Computed values

[r²SCAN + harmonic transition-state theory] SiO2/Si(001) (model 3), Si dangling bond (backed by three Si, a centre of the Pb family) near the interface, 0.9 Å into the Si from interface 1, total charge 0, reaction: Si-H + HF → Si-F + H2 (remark: one path at one site in one model; the products have a lower arrangement; only H's modes are counted; no tunnelling; not checked against measurements): reverse H/D kinetic isotope effect at 125 °C = 2.1, reverse H/D kinetic isotope effect at 400 °C = 2.0
[r²SCAN + harmonic transition-state theory] a Ga dangling bond (backed by three N) near the interface of SiO2 on the polar faces of GaN, 0.7 Å into the GaN from interface 1, the Ga face, (0001), of GaN against SiO2, total charge 0, reaction: among the atoms of Ga-H + H′2, a step that breaks Ga-O, Ga-H and H-H and forms Ga-H and H-H (remark: one path at one site in one model; a more direct path may be much lower; the products have a lower arrangement; only H's modes are counted, with one too many at the saddle; no tunnelling; not checked against measurements): reverse H/D kinetic isotope effect at 125 °C = 1.8, reverse H/D kinetic isotope effect at 400 °C = 1.5